crystal	space group	theory	result
Ti₂CSn MAX phase	P6₃/mmc, no. 194	DFT-PBE	volume per atom 15.1 Å³ per atom
InAl₂N₃	P3m1, no. 156	GW (G₀W₀@PBE)	calculated E_g 2.29 eV